First-principles data

When Pt3Se4Te2 in P3m1, #156 is calculated with DFT-LDA, the volume is 21.2 Å^3/atom.
We ran DFT-LDA on ordered Cs2Sb1.5As0.5P in Cm, #8 (remark: doubtful: it includes the strain energy of another functional's geometry) and found that its mixing energy relative to Cs4Sb3P3 and Cs4Sb3As3 in the Cm structure is 19.71 meV per atom.